Simulation summary

Within DD-RSH-CAM with spin-orbit coupling, orthorhombic InCl (Cmcm) is found to have a calculated band gap of 1.58 eV.
Within PBE, LiPd (P-6m2) is found to have a calculated band gap of 0.00 eV.